Calculated properties

Calculations on Zr_Si–Zr_Si in low quartz (SiO2) (charge +1, spin 1/2, about C1 symmetry, nucleus: Zr with 4 O at 1.91 to 2.10 Å, part of the defect, 2.1 Å from the atom with the most spin) with HSE06 hybrid DFT (remark: the isotropic part lacks core polarization) yield a Zr-91 spin-dipolar hyperfine constant A_dip (A∥ = A_iso + 2A_dip) of -4.52 MHz.

With TASK on r2SCAN+rVV10 geometries, we obtain for a shorted capacitor of polar (Pca21) Hf0.5Zr0.5O2 (001) between Ti-ended TiN(111) electrodes (8 cation planes thick, ordered alloy, rock-salt TiN strained to fit the film, abrupt single-domain model, polarization counted from cubic fluorite, with 1/2 H added for each outermost cation at its top interface, at the bottom electrode) (remark: the same calculation in r2SCAN+rVV10 missed its lab check; includes any change in the interface's bonding) an electron barrier with polarization pointing away from the electrode minus that with it pointing toward the electrode of 0.71 eV.

Calculations on N_O–Mg_Al in alpha-Al2O3 (space group R-3c, rhombohedral) (charge 0, spin 1, about C1 symmetry, nucleus: N with 3 Al at 1.91 to 2.25 Å and 1 Mg at 2.30 Å, part of the defect and with the most spin) with r2SCAN on HSE06 geometries yield a ¹⁴N nuclear quadrupole coupling constant of -6.03 MHz and a spin density integrated over the atom's Voronoi cell of 1.534 electrons.

With r2SCAN+rVV10, we obtain for a free-standing (101) film of 8 cation layers cut from monoclinic (P21/c) HfO2 (with 3 H2O taken up on each face per 41 Å² cell) (remark: not checked against measurements) an average nearest-neighbour bond length in cation plane 1 counted inwards from the surface (mean of upper and lower faces) of 2.095 angstrom, an average nearest-neighbour bond length in cation plane 2 counted inwards from the surface (mean of upper and lower faces) of 2.127 angstrom, an average nearest-neighbour bond length in cation plane 3 counted inwards from the surface (mean of upper and lower faces) of 2.123 angstrom and an average nearest-neighbour bond length in cation plane 4 counted inwards from the surface (mean of upper and lower faces) of 2.123 angstrom.

With PW6B95-D3(BJ)//ωB97X-D3(BJ), we obtain for the product complex of the gas-phase protolysis W((CH3)3CN)2(N(CH3)2)2 + HCOOH → W((CH3)3CN)2(N(CH3)2)(HCOO) + HN(CH3)2 (singlet) (remark: not checked against measurements) an enthalpy at 298 K with respect to the infinitely separated reactants of -107.8 kJ mol⁻¹.

With r2SCAN meta-GGA, we obtain for Si_Y–Ca_Y in bixbyite Y2O3 (charge +1, C1 symmetry) a mean Si–O distance (defect Si to 4 O neighbours) of 1.681 angstrom and a total magnetic moment (spin contribution) of 1 μB.

With r2SCAN+rVV10, we obtain for the etch step HF(g) → F (on 1 In) + H (on 1 P) (HF splitting its H-F bond, starting over In and P) on bare (110) surface of InP (1.47 nm² cell) (remark: not checked against measurements) a binding energy of the reactant to the surface (negative if bound) of -0.68 eV, an E_rxn (product minus isolated reactants) of -0.77 eV and an E_product,min − E_reactants for the same dissociation, product bonding not necessarily as written of -0.93 eV.

With r2SCAN+rVV10//rev-vdW-DF2, we obtain for the reaction Rh(EtCp)(CO)2* → Rh(cyclo[C(CHCH3)CHCHCHCH])(CO)2* + H* on Rh(111) precovered with 10.2 H per nm² (1.57 nm² cell) (remark: the same calculation in rev-vdW-DF2 missed its lab check on clean surfaces' barriers; the slab's lower magnetic state isn't used) a transition-state energy relative to the adsorbed reactant of 0.52 eV, a saddle-point energy with respect to the gaseous reactant of -3.11 eV and a transition-state energy relative to that on the clean surface, both referenced to the gas phase of 0.28 eV.

With optB88-vdW//rev-vdW-DF2, we obtain for HCN on η2-CuAl(001) with mixed Al/Cu termination (cell axes ordered b < c < a) (remark: the same calculation in rev-vdW-DF2 missed its lab check) an E_ads (negative if bound) of -1.50 eV and an energy of formation from CH4(g), NH3(g) and H2(g) of 1.60 eV.

Calculations on the aqueous cleavage of the Si-O bond of Si(OH)3-OSi(CH3)3 (a cluster model of a silylated oxide or low-k film) by water (3 further explicit waters, in pure water, associative path) with r2SCAN-D4/SMD//B3LYP-D4 (remark: this method missed its lab check; in ωB97M-V/SMD it lies below a neighboring minimum, so is no barrier from that side) yield a ΔG(separated reactants → TS1) for Si-O formation with 2 H transfers at 25 °C of 77.4 kJ mol⁻¹, a ΔG of TS2 vs. separated reactants (H transfer, 25 °C) of 81.8 kJ mol⁻¹ and a Gibbs free energy change from the isolated reactants to transition state 3 (silicon–oxygen bond scission) at 25 °C of 75.0 kJ mol⁻¹.

Calculations on the etch step (*Si)2(*SiH)SiH + H2O2(g) → (*Si)2SiH(OH) + *SiH(OH) (H2O2 breaking the Si-Si dimer bond; biaxially strained by -2%) on Si(100)(2×1) with two H atoms per dimer (one on each Si) (1.14 nm² cell) with r2SCAN+rVV10 (remark: its k-points omit Γ, so the gap may be too wide) yield an E_HOMO − E_vac of the slab before reaction of -5.05 eV, a lowest unoccupied level of the slab relative to the vacuum level before reaction of -3.39 eV, a highest occupied orbital energy ε_HOMO of the slab relative to E_vac (post-step, any volatile product removed) of -4.96 eV and a vacuum-aligned lowest unoccupied level of the product slab, free of gaseous products of -3.35 eV.

With r2SCAN meta-GGA, we obtain for an In atom (bonded to 5 O; to 6 O without the defect; 2.62 Å from the defect) at an O vacancy holding one H (charge +1; as H on metal; the missing O was bonded to 1 In and 2 Ga; nearest metals Ga at 1.8 Å, Ga at 2.0 Å, In at 2.6 Å, In at 3.3 Å and In at 3.3 Å) in In-Ga-O in the amorphous phase (In:Ga at. ratio 2:1) (remark: such values missed their lab check, which had only other elements; a learned potential made the glass) a C_Q(¹¹⁵In) of 164 MHz and an asymmetry parameter of the nuclear quadrupole interaction of 0.31.